Calculated properties

formula, space group, case, theory, largest long-lived d-shell local moment in the paramagnetic state [μB], largest unscreened (instantaneous) d-shell local moment [μB]
MnRuCoGa, "F-43m, no. 216", "Al incorporated on the Ga sublattice, 1 in 8", PBEsol+DMFT, 3.285, 3.509